crystal & space group & case & functional & specific surface energy [J m⁻²] \\
\hline
BaOsIrB2 & I-4m2 & (001)-oriented surface & r2SCAN & 0.79 \\